Calculated properties

When AgCdAsS3 (space group P4322, tetragonal) (ion: Mn2+) is calculated with r2SCAN+U, scaled to measurement, the Mn²⁺ emission energy (r2SCAN+U) is 1.51 eV.
When ZnPt11Sn12Te12 (space group P1, triclinic) is calculated with r2SCAN+rVV10, the volume is 23.3 Å³/atom.
When Mg3Sc2O6 (space group C2/m) is calculated with HSE06, the net magnetization is 0.00 μ_B/atom.
We ran HSEsol on Ba2O(O2) (space group I41/amd) and found that its calculated bandgap energy is 3.40 eV.
When the (001) surface of Au5Zn (space group C2/m) is calculated with r2SCAN, the workfunction is 5.28 eV.
We ran r2SCAN+U on CuTa16Mo7O48 (space group P1, triclinic) and found that its formation energy is -2.73 eV per atom.
We ran r2SCAN on the (10-11) Cs3In(O2)3 surface (space group R32, rhombohedral) and found that its γ_surf is 0.25 J/m².
We ran r2SCAN+rVV10 on the (0001) Dy3CdO2(BH4)2Br4F surface (space group P3, trigonal) and found that its γ_surf is 0.11 J/m².